Crystal; Symmetry; Case; Functional; Remark; Result; experiment
gaseous CHF2CH2; -; name: 2,2-difluoroethyl radical; ωB97X-D3(BJ); -; "distance between the C atoms 1.478 Å; shortest C–H bond length 1.081 Å; longest C–H bond length 1.094 Å; shortest C–F bond length 1.366 Å; longest C–F bond length 1.379 Å"; -
diamond-cubic Ge; -; point defect Bᵢ; r2SCAN with HSE06 band edges; "an unsure finite-size correction; a lower state may be missing; spin-orbit coupling matters here, and is left out; a charge may not be stable; this method missed its lab check"; "acceptor ionization energy (0/-1) 0.49 eV; (0/-1) acceptor level below the conduction band 0.27 eV"; -
clean Cu(111); -; ordered monolayer of the carboxylic acid C3H6O2 (R-COOH → RCOO* + ½ H2, R = ethyl), 5.21 molecules per nm², 2 per cell; optB88-vdW on rev-vdW-DF2 geometries; "not checked against measurements; noisy by about 0.05 eV"; φ (uncoated substrate) 5.08 eV; -
Ni2TiSn; Fm-3m; r2SCAN structure; DFT-r2SCAN; the lattice has imaginary phonons at 295 K in one or more functionals; "Sharvin conductance per unit area through the (001) plane 0.563 ×10¹⁵ S/m²; Sharvin conductance per unit area through the (110) plane 0.578 ×10¹⁵ S/m²; Sharvin conductance per unit area through the (111) plane 0.602 ×10¹⁵ S/m²"; -
h-BN-like AlN with 50% Er substitution on the cation sublattice, layers constrained to be planar; -; stress-free, one quasi-random Al24Er24N48 cell; HSE06 on r2SCAN+rVV10 geometries; "this method missed its lab check; 4f levels left out"; calculated band gap (counting any defect levels) 2.18 eV; -
Zn and Hf co-doped wurtzite GaN (4.17% and 4.17% of cation sites, respectively); -; stress-free, one quasi-random Ga44Zn2Hf2N48 cell, single domain; DFT-HSE06; not checked against measurements; "piezoelectric tensor element e33 0.87 C/m²; piezoelectric tensor element e31 -0.42 C/m²; piezoelectric tensor element e15 -0.29 C/m²; effective e31 of a clamped film -0.67 C/m²"; -
bare TiN(100); -; "bis(ethylcyclopentadienyl)ruthenium adsorbed on a full inhibitor layer of thiophene (bound by thiophene → C4H3S* + ½ H2; 3.9 per nm²), less one molecule per cell,, 1.78 nm² cell, gas at 10 Pa"; transition-state theory on rev-vdW-DF2//r2SCAN+rVV10; "not checked against measurements; with estimated vibrations"; lg θ_eq for molecular adsorption at 250 °C, with no reactions considered -5.5; -
gaseous In(nPr)Cl2; -; -; PBE0-D3(BJ); -; "dipole moment μ 4.34 D; HOMO energy, E_HOMO -8.12 eV; calculated energy difference between the LUMO and the HOMO 6.51 eV; zero-point vibrational correction 250.6 kJ mol⁻¹; standard entropy S° at 298 K 418 J/(mol K); harmonic wavenumber of the most intense infrared absorption 360 cm⁻¹"; -
ZrN; Fm-3m; free-standing 0.65 nm thick (110) film, 4 atomic layers; PBEsol + non-self-consistent spin-orbit coupling on rescaled r2SCAN geometries; functionals differ widely on its moments; N(E_F) 0.362 states/(eV atom); -
a-InGaZnO (In:Ga:Zn = 5:1:3) with one O atom replaced by F; -; charge -1, as a fluoride ion, with two electrons trapped near it, with F bonded to Ga at 1.99 Å, In at 2.28 Å, In at 2.36 Å, In at 2.39 Å; DFT-r2SCAN; "a learned potential made the glass; in a larger cell the conduction band may take its electrons"; "highest harmonic frequency from a partial Hessian of the defect atoms only 398 cm⁻¹; net Bader charge of that fluorine atom -0.83 e"; -
interstitial N₂ molecule in a-InGaZnO of composition In:Ga:Zn = 10:1:1; -; Fermi level at the conduction band minimum, against N2 gas; HSE06 (relaxed in HSE06); "a learned potential made the glass; not checked against measurements; without dispersion"; standard deviation σ of ΔE_f(q = 0) over sites adjoining voids 0.46 eV; -
V_O near the interface of m-HfO₂ (001) over amorphous SiO₂; -; 3.5 Å into the amorphous SiO2 from interface 2, at a site bonded to 2 Si; DFT-HSE06; "one site in one model; this method missed its lab check"; isotropic 29Si hyperfine splitting constant of the atom bearing the most spin density, in the +1 charge state -401.7 MHz; -
Ta(NH₂)F₅* → Ta(NH₂)F₄* + F* on the N-terminated ε-TaN(101̄1) surface; -; -; r2SCAN+rVV10//rev-vdW-DF2; "the same calculation in rev-vdW-DF2 missed its lab check; a bond is so stretched that an adsorbate may be little more than its pieces; the path may not begin at the reactant's pose; the saddle is mainly another motion than the bond's breaking"; activation barrier relative to the adsorbed reactant 0.24 eV; -
(0001) surface of β-Si₃N₄ terminated by OH (6.0 nm⁻²) and NH (6.0 nm⁻²); -; etch step (*N)2(*NH)Si(OH) + H2O(g) → (*N)2Si(OH)2···*NH2 (H2O adding across the Si-N back bond (to *NH)), 1.50 nm² cell; r2SCAN+rVV10; "the surface is metastable, as it has a lower form; charges from the smooth valence density"; "partial charge (Bader) on the reacting silicon at the transition state 3.10 e; partial charge (Bader) on the reacting nitrogen at the transition state -1.87 e; partial charge (Bader) on the reacting oxygen at the transition state -1.36 e; partial charge (Bader) on the reacting hydrogen at the transition state 0.56 e"; -
gas-phase dissociative ionization e⁻ + InMe2(SiMe3) → InMe2 + SiMe3⁺ + 2 e⁻; -; -; PBE0-D3(BJ)//ωB97X-D3(BJ); not checked against measurements; 0 K thermochemical limit for the reaction 8.78 eV; -
gas-phase reaction Pt(CH3)2(CO)2 → Pt(CO)2 + C2H6; -; -; RPBE//PBE0-D3(BJ); the same calculation in ωB97M-V missed its lab check on main-group barriers; activation enthalpy ΔH‡ at 298 K, one step 170.3 kJ mol⁻¹; -
gas-phase abstraction CuCl + H → Cu + HCl; -; -; r2SCAN-D4//ωB97X-D3(BJ); the same calculation in ωB97M-V missed its lab check on transition metals' reaction enthalpies; 298 K reaction enthalpy -62.5 kJ mol⁻¹; -
CF₂-adsorbed hydroxylated m-ZrO₂ (1̄11) surface, 4.5 bridging OH groups/nm²; -; coverage 0.75 per nm², intact; ωB97M-V//r2SCAN+rVV10; "not checked against measurements; at best metastable, as a reacted form is lower in r2SCAN+rVV10"; adsorption energy E_ads (negative = exothermic) -1.61 eV; -
diamond cubic Si; Fd-3m; Ta on Si's site, net spin 0 μB at charge +1 and 1 μB at charge 0; DD-r2SCAN; -; "(+1/0) donor level above the valence band 0.28 eV; donor ionization energy (+1/0) 0.87 eV"; Si (Fd-3m): defect level above the valence band 0.58 eV (for Ta, donor), defect level below the conduction band 0.43 eV (for Ta, donor)
reaction Rh(Me-amd)(CO)2(g) + 2 (CH3)2NNH2(g) → Rh(s) + 2 CH3NCH2(g) + 4 HCN(g) + 2 CO(g) + 11/2 H2(g); -; Me-amd: N,N'-dimethylacetamidinate; ωB97M(2) with measured sublimation enthalpies; the same calculation in ωB97M-V missed its lab check; ΔH(298 K) of reaction 5.97 eV; -
amorphous WO3 with 4.1 OH per nm² (a model of tungsten's native oxide); -; "reaction O-H* + HfCl4 → O-HfCl3* + HCl at a full inhibitor layer of acetic acid (bound by AcOH + OH* → C2H3O2* + H2O; 3.4 per nm²), 1.46 nm² cell, gas at 10 Pa"; transition-state theory on optB88-vdW//r2SCAN+rVV10; "not checked against measurements; from a constrained structure, not a true saddle; one patch of a glass that a learned potential made; with estimated vibrations"; "activation energy for reaction out of the adsorbed state from the Arrhenius equation at 250 °C 1.60 eV; log10 k_fwd (k_fwd in s⁻¹, adsorbed reactant) at 250 °C -1.8; log10 of the back-reaction rate constant in s⁻¹ at 250 °C 3.1; log10 of the reaction probability at 250 °C -6.9"; -
the gas-phase dissociative electron attachment e⁻ + Si(OMe)3(OiPr) → Si(OMe)3⁻ + OiPr; -; -; PBE0-D3(BJ)//ωB97X-D3(BJ); not checked against measurements; 0 K thermochemical limit for the reaction 3.82 eV; -
amorphous In-Ga-Zn oxide (In:Ga:Zn = 3:1:2); -; "In atom (bonded to 6 O; 3.97 Å from the defect) at an O vacancy holding one H (charge +1; as H on metal; the missing O was bonded to 1 In and 3 Zn; nearest metals Zn at 2.0 Å, In at 2.1 Å, Zn at 2.4 Å, Zn at 2.5 Å and Zn at 3.4 Å)"; DFT-r2SCAN; "not checked against measurements; a learned potential made the glass; without the cell's charged background, about 0.2 eV higher per unit of positive charge; with the core hole its sign may differ"; "In 1s binding energy shift without final-state effects, relative to the In average in the defect-free film -0.11 eV; defect-induced initial-state shift in the In 1s binding energy of the same atom 0.08 eV"; -
adsorbate-free monoclinic HfO₂(1̄11); -; one impact of a neutral 50 eV Ne atom, incident along the normal, aimed at a point 0.1 Å from the highest Hf atom, on a line that passes 1.69 Å from O at the top and 0.10 Å from Hf 0.9 Å below the top, slab at 0 K; r2SCAN molecular dynamics; "the pseudopotentials make the closest collision's repulsion too high; one trajectory, not a mean"; "maximum neon penetration past the outermost surface atom (negative if short of it) -0.22 Å; distance of closest approach between the projectile and any Hf atom 1.15 Å; distance of closest approach between the projectile and any O atom 1.78 Å; largest kinetic energy acquired by a recoiling O atom of the target 2.05 eV; largest kinetic energy acquired by a recoiling Hf atom of the target 16.45 eV"; -